Calculated properties

Compound & Method & Result \\
\hline
O on Ir(111) under -1.4% strain & RPA (VASP, free layers: 3, layers: 6) & O adsorption energy at 1/4 ML -1.67 eV \\
oxygen on a monolayer of Rh on Os(0001) at +1.6% strain & BEEF-vdW (Quantum ESPRESSO) & O adsorption energy at 1/4 ML -1.74 eV; change in work function at 1/4 ML 0.64 eV \\